At the GGA-PBE level, a (11-20) slab of cadmium sulfide CdS (~8 Å thick, outermost S replaced by Te) shows an E_vac − E_CBM of 3.56 eV.